single W atom on freestanding 1T-HfSe2 monolayer with two Se vacancies at nearest sites on opposite faces, as-landed position, N_sheet = 46 with PBC / r²SCAN+rVV10 / highest occupied level relative to vacuum on the atom side: -5.16 eV / E_LUMO − E_vac (atom side): -4.72 eV